Simulation summary

1. AuCl4PdRb (P21/c, #14): r2SCAN+rVV10 net magnetic moment 0.00 μB/atom
2. CaKP (P-6m2, #187): HSEsol net magnetic moment 0.00 μB/atom
3. CsSbZn (P-6m2, #187): r2SCAN+rVV10 net magnetic moment 0.00 μB/atom
4. B3CY (Cmmm, #65): r2SCAN net magnetic moment 0.00 μB/atom
5. Cl6Rb2V (I4/mmm, #139): r2SCAN+U (remark: the magnetic order is undecided) net magnetic moment 0.11 μB/atom
6. N2O2Si2Sr (Cmc21, #36): PBE net magnetic moment 0.00 μB/atom
7. LaMgSi (Pnma): r2SCAN net magnetic moment 0.00 μB/atom
8. B2Rh5Sc2 (Pbam, #55): r2SCAN net magnetic moment 0.00 μB/atom
9. BaBi2GaRb (C2/m, #12): r2SCAN net magnetic moment 0.00 μB/atom
10. Mg3Pd (P63/mmc, #194): PBE net magnetic moment 0.00 μB/atom
11. MoReO4Cl2 (P21/m): r2SCAN+rVV10 net magnetic moment 0.00 μB/atom
12. P2H4Cl2 (P-1): r2SCAN+D4 net magnetic moment 0.00 μB/atom
13. O4PtRh (I41md, #109): r2SCAN (remark: the magnetic order is undecided) net magnetic moment 0.14 μB/atom
14. zirconium monochloride (R-3m, #166): PBE net magnetic moment 0.00 μB/atom
15. NiCoO2 (R-3m): r2SCAN+U net magnetic moment 0.25 μB/atom
16. molybdenum(IV) sulfide (P63/mmc, #194): PBE net magnetic moment 0.00 μB/atom
17. CuS2Sc (P1, #1): r2SCAN net magnetic moment 0.00 μB/atom
18. BeCr2Se4 (Fd-3m, #227): r2SCAN net magnetic moment 0.00 μB/atom
19. gold monochloride (I41/amd, #141): r2SCAN+D4 net magnetic moment 0.00 μB/atom
20. Sr3FeOsO7 (I4mm): r2SCAN+U net magnetic moment 0.00 μB/atom
21. double perovskite BiLaO6Sr2: PBE net magnetic moment 0.00 μB/atom
22. AcCuMgS3 (P21/m): HSEsol net magnetic moment 0.00 μB/atom
23. Heusler LuNi2Sn (Fm-3m): PBE net magnetic moment 0.00 μB/atom
24. CsMnO4V (P63, #173): r2SCAN+U net magnetic moment 0.00 μB/atom
25. AgF6RbSc (Imma, #74): r2SCAN+rVV10 net magnetic moment 0.00 μB/atom
26. AlBCu2S4 (I-42m, #121): r2SCAN+rVV10 net magnetic moment 0.00 μB/atom
27. Br5Cs3Sr (C2/c, #15): r2SCAN+rVV10 net magnetic moment 0.00 μB/atom
28. FeI6Nb (P1, #1): r2SCAN+U+rVV10 (remark: the magnetic order is undecided) net magnetic moment 0.00 μB/atom
29. Br6LuRb3 (P21/c, #14): PBE net magnetic moment 0.00 μB/atom
30. Ac3HfAs5 (P63/mcm): PBEsol net magnetic moment 0.00 μB/atom
31. Ta4Ru3B3 (P63mc): PBEsol net magnetic moment 0.00 μB/atom
32. Sc2V2O7 (Fd-3m): r2SCAN+U net magnetic moment 0.18 μB/atom